First-principles data

* SrGa5 [P6/mmm], (10-10) surface, 11.8 Å film: r2SCAN+SOC (remark: doubtful: it includes the strain energy of another functional's geometry) surface energy σ 0.72 J m-2